Calculated properties

OH-terminated amorphous SiO2 (4.1 OH nm⁻²), reaction O-H* + O-Ta(OEt)4* → (O)2Ta(OEt)3* + EtOH (later ligand exchange; following O-H* + Ta(OEt)5 → O-Ta(OEt)4* + EtOH; the grafted Ta is bonded to one O and one OH of the surface), 1.45 nm² cell by transition-state theory on rev-vdW-DF2//r2SCAN+rVV10 (remark: r2SCAN+rVV10 missed its lab check on barriers; one patch of a glass that a learned potential made; the products lie above the transition state) → barrier-crossing rate constant at 100 °C expressed as log10(k/s⁻¹) 9.8, barrier-crossing rate constant at 200 °C expressed as log10(k/s⁻¹) 10.5, barrier-crossing rate constant at 300 °C expressed as log10(k/s⁻¹) 11.0, barrier-crossing rate constant at 400 °C expressed as log10(k/s⁻¹) 11.3
(0001) surface of β-Si3N4 terminated by OH (6.0 nm⁻²) and NH (6.0 nm⁻²), etch step (*N)2(*NH)Si(OH) + HF(g) + NH3(g) → (*N)(*NH)SiF(OH) + *NH + NH3(g) (HF breaking the Si-N back bond (to *N), with NH3 as the proton's relay), 1.50 nm² cell by transition-state theory on RPBE//r2SCAN+rVV10 (remark: r2SCAN+rVV10 missed its lab check on barriers; a higher saddle may lie on the way; a proton is already shared or passed in the adsorbed state; the saddle covers only a later part of the step; the surface is metastable, as it has a lower form) → decadic logarithm of the barrier-crossing rate constant in s⁻¹ from the adsorbed state at 25 °C -14.3, decadic logarithm of the barrier-crossing rate constant in s⁻¹ from the adsorbed state at 250 °C -2.2, decadic logarithm of the barrier-crossing rate constant in s⁻¹ from the adsorbed state at 600 °C 4.2